DFT results

Q: What does LAK give for the (100) facet of Mg1 O2 Pb1 in P4/nmm (9.6 Å film)?
A: The electron affinity is 3.6 eV.

Q: What does BLYP give for the (010) facet of ordered Ta0.5Nb0.5N in Pmm2 (13.2 Å film) (remark: doubtful: it includes the strain energy of another functional's geometry)?
A: The surface energy is 2.6 J/m².

Q: What does PET-OMat-S (machine-learned potential) give for AlVC2 in P63mc?
A: The volume is 12 Å³ per atom.

Q: What does HSE06@PBE give for an ultrathin sheet of ordered Hf0.5Zr0.5S2 in P2/m (1 layer)?
A: The ionization potential is 6.9 eV.

Q: What does PBE give for the (110) facet of N3 Sc2 Y1 in I4/mmm (9.3 Å film)?
A: The electron affinity is 3.1 eV.

Task: estimate the PBEsol result for TiNbCu2 in P2/m.
Answer: volume 14 Å³ per atom

Q: What does PBEsol give for the (100) facet of ordered Hf0.5Zr0.5O2 in P21 (5.0 Å film)?
A: The ionization potential is 7.4 eV.

Task: estimate the LDA result for the (111) facet of Fe in Im-3m (12.7 Å film).
Answer: surface energy 3.5 J/m²
Experiment gives Fe (δ, Im-3m) a mean surface energy of 2.08 J/m² (polycrystal).

Task: estimate the SevenNet-l3i5+D3(BJ) (machine-learned potential) result for an ultrathin sheet of S1 Sb2 Te2 in R3m (2 layers).
Answer: cleavage energy 0.5 J/m²

Task: estimate the PBE result for a (111)-oriented film of Fe3 Pt1 (about 9 Å thick).
Answer: density of states within about 0.2 eV of the Fermi level 1.213 states/eV per atom, spin polarisation near the Fermi level -76.88 % and largest spin moment on one atom 2.854 μB

Q: What does vdW-DF-cx give for an ultrathin sheet of Hf2 S4 Se2 Zr1 in C2/m (1 layer)?
A: The electron affinity is 5.1 eV.

Task: estimate the PBEsol result for the (11-20) facet of wurtzite ZnS (5.7 Å film).
Answer: calculated band gap 2.8 eV
As measured, bulk ZnS (2H, P63mc) has a band gap of 3.91 eV (2 K, gap at Gamma).